We ran hybrid DFT (HSE06) on As4Se5 (P2_1) and found that its computed least direct gap is 1.98 eV.